Calculated properties

[r²SCAN] Li4MgSi in P-3m1, No. 164: bulk modulus = 32 GPa
[r²SCAN] Ti3SbH in Pm-3m, No. 221: bulk modulus = 132 GPa
[r2SCAN+U] Y7Cu16FeO32 in C2, No. 5: bulk modulus = 168 GPa
[r2SCAN+rVV10] Y2OsC2 in Pnma, No. 62: bulk modulus = 143 GPa